{"formula": "scheelite-type strontium tungsten oxide", "case": "ε_[110] = -1.5%, uniaxial", "xc": "DFT (PBEsol)", "volume [Å³/atom]": 14.3}
{"formula": "orthorhombic Ta3Mn3Ir3Al2Tl", "sg": "Imm2", "xc": "r2SCAN+rVV10", "energy of formation [eV/atom]": -0.35}
{"formula": "cubic erbium platinum phosphide (ErPtP)", "sg": "F-43m", "xc": "DFT (PBEsol)", "lowest optical phonon at the zone centre (negative if imaginary) [cm⁻¹]": 118.2}
{"formula": "MoNi", "sg": "Pmma", "case": "+6.75% shear strain between [001] and [100]", "xc": "r2SCAN meta-GGA", "density of states within about 0.2 eV of the Fermi level [states/eV per atom]": 0.859, "mean Fermi velocity [10⁵ m/s]": 3.311, "energy relative to the unstrained cell [meV/atom]": 19.78, "shear stress [GPa]": 7.006}
{"formula": "LaYMo2B2N2", "sg": "P4mm", "xc": "revTPSS", "volume [Å³/atom]": 13.8}
{"formula": "orthorhombic Li2GeSe3", "sg": "Imm2", "xc": "PET-MAD-S 1.6 (machine-learned potential)", "shear modulus (Hill average) [GPa]": 11.02, "Young's modulus (Hill average) [GPa]": 29.55, "Poisson's ratio (Hill average)": 0.341, "longitudinal speed of sound in a polycrystal [km/s]": 3.471, "transverse speed of sound in a polycrystal [km/s]": 1.707, "elastic Debye temperature [K]": 198.8}
{"formula": "orthorhombic Pd2Ni4AgAuSn4", "sg": "Immm", "xc": "r2SCAN meta-GGA", "volume [Å³/atom]": 17.8}
{"formula": "KCuTe", "sg": "Cmcm", "xc": "HSE03", "remark": "doubtful: it relaxed to a cell whose proportions differ from the given one's by over 8%", "calculated band gap [eV]": 2.49}
{"formula": "monoclinic ordered MgSe0.75Te0.25", "sg": "Cm", "xc": "DFT (PBEsol)", "volume [Å³/atom]": 27.8}
{"formula": "Hg5ZnS2Te4", "sg": "P3m1", "xc": "r2SCAN meta-GGA", "density [g/cm³]": 7.326, "mean distance to the nearest neighbour [Å]": 2.645, "lattice constant a [Å]": 4.442, "lattice constant c [Å]": 21.79, "mean distance from the Hg site to its 4 nearest neighbours [Å]": 2.751}
{"formula": "trigonal vanadium nitride (V6N)", "sg": "P-31m", "xc": "MACE-MPA-0 (machine-learned potential)", "lowest optical phonon at the zone centre (negative if imaginary) [cm⁻¹]": -65.08}
{"formula": "tetragonal CaMgAu2 intermetallic", "sg": "P4/mmm", "xc": "HSE06 hybrid DFT", "density of states within about 0.2 eV of the Fermi level [states/eV per atom]": 0.353, "mean Fermi velocity [10⁵ m/s]": 8.529, "shear modulus (Hill average) [GPa]": 25.27, "Young's modulus (Hill average) [GPa]": 66.84, "elastic constant C11 [GPa]": 78.07, "elastic constant C12 [GPa]": 56.17}
{"formula": "hexagonal barium silver copper phosphide (Ba2AgCuP2)", "sg": "P-6m2", "xc": "HSE06 hybrid DFT", "remark": "doubtful", "calculated smallest direct gap [eV]": 1.082}
{"formula": "tetragonal CaZnGa3 intermetallic", "sg": "I-4m2", "xc": "r2SCAN meta-GGA", "lattice constant a [Å]": 4.180, "lattice constant c [Å]": 10.90, "density [g/cm³]": 5.483, "mean distance to the nearest neighbour [Å]": 2.653}
{"formula": "tetragonal gold monochloride", "sg": "I41/amd", "case": "(001) biaxial strain, ε = -1.5%", "xc": "r2SCAN meta-GGA", "volume [Å³/atom]": 25.3}
{"formula": "monoclinic strontium copper nitride (Sr6CuN)", "sg": "C2/m", "xc": "MS-B86bl", "remark": "doubtful: it includes the strain energy of another functional's geometry", "energy of formation [eV/atom]": -0.10}